First-principles data

[r2SCAN] In3Ga4AlAs8 in Cm, neutral In vacancy (site 2 of 3), 32-atom cell, from the pure elements (remark: doubtful): formation energy E_f = 3.54 eV
[r2SCAN+SOC] ZrAu3 intermetallic in No. 59, (100) surface plane, 7.2 Å film (remark: doubtful: it includes the strain energy of another functional's geometry): surface formation energy = 1.43 J m⁻²
[HSE06] Sr4PbS5 (strontium lead sulfide) in No. 87, (110) surface plane, 13.3 Å film: calculated direct gap E_g,dir = 3.183 eV
[HSE06] Ta8Rh intermetallic, (110) film, about 14 Å thick, with Nb for the outermost Ta: near-Fermi-level density of states (DOS, window half-width ≈ 0.2 eV) = 0.744 states/eV per atom